Computed values

formula  case  theory  remark  shortest pseudocubic lattice parameter [angstrom]  intermediate edge length of the pseudocubic cell [angstrom]  largest pseudocubic lattice parameter [angstrom]
Sc/Ta co-doped tetragonal ZrO2 (P42/nmc) with 6.25% Sc and 6.25% Ta on the cation sites  fully relaxed, single Zr28Sc2Ta2O64 SQS  HSE06  not checked against measurements  5.066  5.067  5.203
t-phase Hf0.5Zr0.5O2 (P42/nmc) with 3.12% Mg (cation-site basis) and 1.56% compensating O vacancies (O-site basis)  epitaxially strained to the (111) plane of the polar phase at -2% biaxial strain, in its own lowest-energy orientation, single Zr16Hf15MgO63 SQS  LDA  not checked against measurements; the tetragonal cell is distorted, and is tetragonal only on average  5.018  5.023  5.128
P42/nmc-phase Hf0.75Zr0.25O2 with 4.69% O-site vacancies left uncompensated  fully relaxed, single Hf24Zr8O61 SQS  r2SCAN+rVV10  not checked against measurements  5.045  5.051  5.164
Gd/F co-substituted tetragonal ZrO2 of space group P42/nmc, with Gd on 12.5% of cation sites and F on 6.25% of anion sites  fully relaxed, single Zr28Gd4O60F4 SQS  LDA  not checked against measurements  5.086  5.088  5.146
antipolar orthorhombic (Pbca) HfO2 with La on 6.25% of the cation sites and Mo on 3.12% of the cation sites  stress-free, one quasi-random Hf29La2MoO64 cell  r²SCAN  not checked against measurements  5.048  5.101  5.255
Gd-substituted Pbca Hf0.5Zr0.5O2 (antipolar orthorhombic), Gd/(all cations) = 6.25%, compensating O vacancy site fraction = 1.56%  epitaxially strained to the (001) plane of the polar phase at -3% biaxial strain, in its own lowest-energy orientation, single Hf15Zr15Gd2O63 SQS  r²SCAN  not checked against measurements  4.918  5.126  5.317
Er-substituted Pbca ZrO2 (antipolar orthorhombic), Er/(all cations) = 18.8%, compensating O vacancy site fraction = 4.69%  fully relaxed, single Zr26Er6O61 SQS  r²SCAN  not checked against measurements; the antipolar phase is strongly distorted; a more distorted form of the stress-free antipolar phase is lower  5.109  5.169  5.263
Si-doped t-Hf0.5Zr0.5O2 (P42/nmc, 6.25% Si on cation sites)  epitaxially strained to the (111) plane of the polar phase at +3% biaxial strain, in its own lowest-energy orientation, single Hf15Zr15Si2O64 SQS  r2SCAN+rVV10  not checked against measurements; the tetragonal cell is distorted, and is tetragonal only on average  5.068  5.157  5.236
HfO2 in the centrosymmetric orthorhombic Pbcn structure with tantalum substituting for 3.12% of the cations and nitrogen for 1.56% of the anions  fully relaxed, single Hf31TaO63N SQS  GGA-PBEsol  not checked against measurements  4.901  5.195  5.715
tetragonal (P42/nmc) Hf0.5Zr0.5O2 with Y on 9.38% of the cation sites and P on 9.38% of the cation sites  stress-free, one quasi-random Hf13Zr13Y3P3O64 cell  GGA-PBEsol  not checked against measurements; the tetragonal cell is distorted, and is tetragonal only on average  5.075  5.121  5.174
t-phase ZrO2 (P42/nmc) with 6.25% Gd (cation-site basis) and 1.56% compensating O vacancies (O-site basis)  epitaxially strained to the (111) plane of the polar phase at -2% biaxial strain, in its own lowest-energy orientation, single Zr30Gd2O63 SQS  GGA-PBEsol  not checked against measurements  5.073  5.084  5.181
tetragonal (P42/nmc) Hf0.5Zr0.5O2 with Ca on 6.25% of the cation sites and compensating vacancies on 3.12% of the O sites  clamped to the polar phase's (001) plane at +2% biaxial strain, in its own lowest orientation, one quasi-random Hf15Zr15Ca2O62 cell  r2SCAN+rVV10  not checked against measurements; the tetragonal cell is distorted, and is tetragonal only on average  5.041  5.146  5.362